DFT results

According to DFT (r2SCAN), Ti4Fe3Cd2 [No. 139] has a shear modulus of elasticity of 38 GPa and a Young's modulus E of 100 GPa.